1. interstitial B at the (211) twin boundary in θ-CuAl2, 1.36 solute atoms per nm²: r2SCAN (remark: may include another fault beside the boundary) shortest B-Al distance 2.17 Å, shortest B-Cu distance 2.26 Å, expansion normal to the boundary, relative to the clean one 0.06 Å
2. Σ3 (111) symmetric tilt grain boundary about the [1-10] axis in CsCl-type NiAl, with an interstitial B, 1.76 solute atoms per nm²: r2SCAN shortest B-Al distance 2.17 Å, shortest B-Ni distance 2.27 Å, Bader charge of the B solute -1.64 e, expansion normal to the boundary, relative to the clean one 0.11 Å